Calculations on the reaction O-H* + Ru(EtCp)2 → O-Ru(EtCp)* + EtCpH (Ru(EtCp)2 = bis(ethylcyclopentadienyl)ruthenium) at a full inhibitor layer of aniline (bound by aniline + OH* → C6H6N* + H2O; 4.2 per nm²), less one molecule per cell, on amorphous HfO2 surface with an OH density of 6.7 nm⁻² (1.19 nm² of surface per supercell) with optB88-vdW//r2SCAN+rVV10 (remark: not checked against measurements; one patch of a glass that a learned potential made) yield a ΔE, separated reactants → adsorbed products of 0.40 eV and a ΔEr for non-interacting reactants going to non-interacting products of 1.35 eV.

With PBEsol + Boltzmann transport with a constant mean free path, we obtain for CaPtAs (space group I41md) (r2SCAN structure) (remark: the same calculation in r2SCAN missed its lab check; so anisotropic that a polycrystal's value can lie far from the mean) a 295 K Hall concentration (unsigned, from the mean Hall coefficient) of 1.86 ×10²² cm⁻³ and a μ_Hall/ℓ (T = 295 K, MFP ℓ in nm) of 1.40 cm2/V·s.